DFT results

Q: What does rev-vdW-DF2 give for CH2CH2OH on I/Mo(110) at an I precoverage of 5.3 atoms/nm² (supercell area of 1.12 nm²)?
A: The d(O–H) in the adsorbate is 0.98 Å.